cubic Cs₃FrAt₄ [Im3̄m] by DFT-PBEsol -> heat of formation -1.5 eV per atom